Computed values

Q: What does r2SCAN give for MgReH9 (R3, rhombohedral)?
A: The D_calc is 3.52 g/cc, the formation energy ΔE_cp relative to the most competing phases is -29 meV/atom and the E_coh is 2.89 eV per atom.

Q: What does r2SCAN+rVV10 give for In2Po2Se (Cc, monoclinic)?
A: The D_calc is 6.82 g/cc and the E_coh is 2.96 eV per atom.